Calculated properties

When BaIn2La [P4/mmm, #123] is calculated with DFT-PBEsol, the N(E) within ~0.2 eV of E_F is 0.718 states/eV per atom, the average band velocity magnitude at E_F is 3.881 10⁵ m/s, the VRH shear modulus G is 18.54 GPa, the Young's modulus (Voigt–Reuss–Hill average) is 47.67 GPa, the single-crystal elastic constant C11 is 46.87 GPa and the single-crystal elastic constant C12 is 30.57 GPa. When Hf2N4TiZr [P-6m2, #187] is calculated with LDA (VWN), the N(E) within ~0.2 eV of E_F is 0.286 states/eV per atom. We ran optB88-vdW on GaMg3 [Pm-3m, #221] and found that its N(E) within ~0.2 eV of E_F is 0.389 states/eV per atom and its average band velocity magnitude at E_F is 10.45 10⁵ m/s. We ran BLYP on platinum monogermanide (PtGe) [P4/nmm, #129] and found that its N(E) within ~0.2 eV of E_F is 0.257 states/eV per atom and its average band velocity magnitude at E_F is 6.741 10⁵ m/s. When InNi3 [I4/mmm, #139] is calculated with DFT (LDA), the N(E) within ~0.2 eV of E_F is 1.265 states/eV per atom and the average band velocity magnitude at E_F is 2.031 10⁵ m/s. When AsCu3Te4 [I-42m, #121] (under uniaxial strain of +1% in the [100] direction) is calculated with DFT (LDA), the N(E) within ~0.2 eV of E_F is 0.444 states/eV per atom. We ran rev-vdW-DF2 on IrMo [Cmmm, #65] and found that its N(E) within ~0.2 eV of E_F is 0.859 states/eV per atom and its average band velocity magnitude at E_F is 3.800 10⁵ m/s. We ran r²SCAN+SOC on NbTi3Sb2P2 [P3m1] (-1.5% uniaxial strain along [0001]) and found that its N(E) within ~0.2 eV of E_F is 0.396 states/eV per atom. When Hf4RhIn [P4/mmm] (+2.4% biaxial strain in the (001) plane, other dimensions held) is calculated with DFT-HSE06, the N(E) within ~0.2 eV of E_F is 0.514 states/eV per atom, the strain energy per atom is 19.49 meV per atom and the mean biaxial stress (tension positive) is 6.173 GPa. When Hf2Mg2Ti [I4/mmm, #139] is calculated with optB88-vdW, the N(E) within ~0.2 eV of E_F is 0.690 states/eV per atom. We ran BLYP on ReSiTa [P-62m, #189] and found that its N(E) within ~0.2 eV of E_F is 0.659 states/eV per atom. We ran vdW-DF-C09 on CaSc2Te3 [P-3m1, #164] and found that its N(E) within ~0.2 eV of E_F is 0.451 states/eV per atom.